Simulation summary

LDA gives theta-TaN [P-6m2] a stiffness matrix element C33 of 914.2 GPa, a stiffness matrix element C44 of 272.2 GPa, a Poisson's ratio from the Hill-averaged bulk and shear moduli of 0.218, a longitudinal sound velocity v_l (polycrystalline) of 6.939 km/s, a v_t (polycrystal) of 4.166 km/s and a Debye temperature from elastic constants of 628.6 K.
HSE06 predicts that MgNi3 [P-4m2] has a stiffness matrix element C33 of 211.2 GPa, a stiffness matrix element C44 of 76.99 GPa and a Poisson's ratio from the Hill-averaged bulk and shear moduli of 0.300.